Calculated properties

According to DD-PBE0, monoclinic SbO2IF8 (P21/c) (under 8 GPa pressure) has a calculated VBM–CBM gap of 6.93 eV.
At the r²SCAN+rVV10 level, orthorhombic TiMnAgS4 (Imma) ((001) biaxial strain, ε = +3%) shows a total magnetic moment per atom of 0.00 Bohr magnetons per atom.
At the r2SCAN meta-GGA level, MAX-phase GaTa2C ((0001) biaxial strain, ε = -2%) shows a density of states N(E) averaged over approximately EF ± 0.2 eV of 0.322 states/eV per atom, an energy relative to the unstrained structure of 11.60 meV per atom and an average in-plane stress (σxx + σyy)/2 (tensile > 0) of -7.279 GPa.
At the DFT (PBEsol) level, Fr2NiH4 (I4/mmm) (at 4.5 GPa) shows an electron effective mass m* of 0.40 mₑ.
According to WC, tetragonal Ta2CuSb3 (P-4m2) has a calculated VBM–CBM gap of 0.00 eV.
According to DFT (PBEsol), Zr5Au4Co (P4/mmm) has a volumetric mass density of 11.82 g/cm3, a mean nearest-neighbor separation of 2.884 Å, an a-axis lattice constant of 3.076 Å, a c-axis lattice parameter of 19.34 Å and an average distance from the Au site to its first coordination shell of 3.062 Å.
At the DFT-LDA level, orthorhombic V5B6 (Cmmm) shows a density of states N(E) averaged over approximately EF ± 0.4 eV of 0.379 states/eV per atom.
At the DFT (PBEsol) level, YNiPb (P63/mmc) shows a density of states N(E) averaged over approximately EF ± 0.2 eV of 0.543 states/eV per atom, a G_VRH of 38.17 GPa, a modulus of elasticity (Hill average) of 100.3 GPa, an elastic constant C11 of 160.6 GPa, an elastic constant C12 of 108.6 GPa and an elastic constant C13 of 54.66 GPa.
According to mBEEF, tetragonal Nb5Se2 (I4/mmm) (remark: doubtful) has a density of states N(E) averaged over approximately EF ± 0.2 eV of 0.752 states/eV per atom.
According to DD-r²SCANH, trigonal ScCaNaF6 (P3) (keeping the NaCaYF6 lattice) has a calculated VBM–CBM gap of 11.70 eV.
At the DFT (PBEsol) level, FrCrS2 (R-3m) shows a directionally averaged hole effective mass (harmonic mean) of 1.013 mₑ, a G_VRH of 36.41 GPa, a modulus of elasticity (Hill average) of 90.67 GPa, an elastic constant C11 of 114.8 GPa, an elastic constant C12 of 31.64 GPa and an elastic constant C13 of 32.08 GPa.
According to HSE06+D3, rhombohedral ordered Sc2Se1.5Te1.5 (R-3m) ((0001) biaxial strain, ε = -0.75%) has a perpendicular strain ε⊥ along the (0001) normal of 0.383 %.
At the r2SCAN meta-GGA level, Ru7Mn3 (P3m1) (on the lattice of Fe7Mn3) shows a density of states N(E) averaged over approximately EF ± 0.2 eV of 0.713 states/eV per atom.
According to r2SCAN meta-GGA, orthorhombic Mo4W3 (Fmm2) (uniaxial [001] strain of -0.8%) has a mean atomic volume of 15.8 Å^3/atom.
At the HSE06 hybrid DFT level, monoclinic OsAsP (P2/m) shows a volumetric mass density of 10.47 g/cm3, a mean nearest-neighbor separation of 2.370 Å, an a-axis lattice constant of 5.245 Å, a cell length b of 2.964 Å, a c-axis lattice parameter of 6.048 Å and a lattice parameter β (conventional cell) of 91.78 °.
According to WC, rhombohedral HfMg2GeO6 (R3) (+3.6% [0001] uniaxial strain, lateral dimensions fixed) has a directionally averaged hole effective mass (harmonic mean) of 1.528 mₑ.